Simulation summary

Li2YLuS4 [I-4m2] by LDA (VWN) (remark: doubtful: it includes the strain energy of another functional's geometry) => ΔE_mix vs. I41/amd LiLuS2 and I41/amd LiYS2 2.704 meV atom⁻¹